DFT results

Within r2SCAN meta-GGA, ordered Sb1.5P1.5AsAl (R3m, No. 160) is found to have an atomic volume of 28.4 Å3/atom. h-BN (P63/mmc, No. 194) was studied in non-SCC DFTB+LJ (tight binding) (remark: doubtful), where its hole eff. mass (directional harmonic avg.) equals 0.936 m_0.